Computed values

crystal	space group	case	theory	result
Fe3Pt	Immm	-	r²SCAN	density 11.67 g/cm^3; ΔE vs. competing phases 32 meV atom⁻¹; cohesive energy (E_coh) 5.09 eV atom⁻¹; density of states at the Fermi level 0.66 per eV per atom
SnRa3O	No. 221	temperature: 300, bands: hse06	derived from Boltzmann transport at a constant relaxation time (r2SCAN's bands fitted to HSE06's, with spin-orbit coupling), and from Boltzmann transport with scattering in proportion to the density of states (r2SCAN's bands fitted to HSE06's, with spin-orbit coupling)	thermopower of the undoped material at 300 K on which the two transport models agree 10 μV/K
Nd2BiO2	I4/mmm	(101) surface	PBEsol	surface energy 0.81 J/m²
AuI	P4/nmm	-	HSE06 with spin-orbit coupling	difference between the direct and fundamental band gaps (HSE06+SOC) 0.00 eV; HSE06 energy gap without minus with spin-orbit interaction 0.30 eV
CaTaNbO4	Pma2	temperature: 300	HSE06	highest principal lattice thermal conductivity at 300 K from the Peierls–Boltzmann equation with the HSE06 hybrid functional 34.72 W/m·K; isotropic average of κl at 300 K in the absence of isotopic disorder (HSE06 Boltzmann transport calculation) 25.62 W/m·K; 4-phonon scattering normalised by total scattering for heat-transporting modes at 300 K (phonon Boltzmann equation, HSE06 hybrid DFT) 3.1 %; mean free path above which phonons carry half of the heat at 300 K (Boltzmann transport, HSE06) 82.1 nm; lattice thermal conductivity along the a axis at 300 K from the Boltzmann transport equation with HSE06 32.40 W/m·K; lattice thermal conductivity along the b axis at 300 K from the Boltzmann transport equation with HSE06 8.12 W/m·K
RhZrAs	No. 216	-	r²SCAN	density 7.99 g/cm^3; ΔE vs. competing phases 11 meV atom⁻¹; cohesive energy (E_coh) 5.81 eV atom⁻¹
WMgYLiN4	No. 7	-	r²SCAN	density 5.42 g/cm^3; cohesive energy (E_coh) 5.49 eV atom⁻¹
MoNbSi4	No. 123	-	r²SCAN	phonon-limited resistivity at 300 K along the most conductive direction (r2SCAN) 14.07 uOhm cm; resistivity ratio of the least conductive to the most conductive direction at the r2SCAN level 3.16; resistivity due to phonon scattering at 77 K, calculated with Ziman's formula 1.44 uOhm cm; phonon-limited temperature coefficient of resistivity α (r2SCAN, 300 K) 0.414 % per K; r2SCAN Drude scattering time τ at 300 K 19.6 fs; r2SCAN plasma frequency 3.70 eV
ordered Mg0.75Cd0.25Po	No. 31	-	r2SCAN+rVV10	density 5.77 g/cm^3; ΔE vs. competing phases 5 meV atom⁻¹; cohesive energy (E_coh) 2.69 eV atom⁻¹
RhBiSe	No. 198	(100) facet	r2SCAN+rVV10	surface energy 1.07 J/m²
Zn4B6O13	I-43m	-	r²SCAN	total magnetic moment per atom 0.00 μB per atom
Al4GeAs2Se	I-4	(100) surface	r²SCAN	surface energy 1.10 J/m²
Nb3W	Cmmm	(001) surface	r²SCAN	surface energy 2.19 J/m²
Lu2CaO4	No. 62	-	G₀W₀@r2SCAN, before the exciton	computed fundamental gap from G0W0 without electron–hole interaction 6.16 eV
V2MgCuO7	No. 13	-	r2SCAN+U	density 3.68 g/cm^3; ΔE vs. competing phases 10 meV atom⁻¹
ReO2	No. 60	-	PBEsol	electron-phonon resistivity ρe-ph at 300 K in the lowest-resistivity direction (SOC included) 21.29 uOhm cm; resistivity anisotropy ρ_max/ρ_min with SOC 1.50; phonon-limited resistivity at 77 K from the Ziman formula, including spin-orbit coupling 1.63 uOhm cm; phonon-limited temperature coefficient of resistivity α (300 K, SOC included) 0.478 % per K; Drude scattering time τ at 300 K (with SOC) 23.1 fs; unscreened plasma energy ħω_p (PBEsol, spin-orbit interaction included) 2.96 eV